Calculated properties

crystal, system, functional, remark, passivation reaction energy (negative if exothermic) exchanging atoms with rhombohedral Sb and Si (Fermi level at mid-gap of 4H-SiC) [eV]
Si dangling bond (backed by three C) with Sb in place of the Si near the interface of nitrided SiO2 on the polar faces of 4H-SiC, "0.7 Å deep on the 4H-SiC side of interface 1, nitrided SiO₂/Si-face 4H-SiC(0001)", HISS, one site in one model; not checked against measurements, 0.48